B3LYP-D4/C-PCM predicts that the transition state in the aqueous oxidation of the Ge-Ge bond of GeH(GeH3)2-GeH3 (a cluster model of germanium) by H2O2 with NH3 (3 further explicit waters, etchant at 1 mol/L, its parts already together, one-step oxidation; at this point: 2 Ge-O bonds form, Ge-Ge breaks and O-O breaks) has a r(Ge–Ge_leaving) of 2.574 Å, a magnitude of the imaginary wavenumber of 497 1/cm, a r(Ge–O, forming) of 2.332 Å and an attack angle relative to the bond to the leaving group of 53 degrees.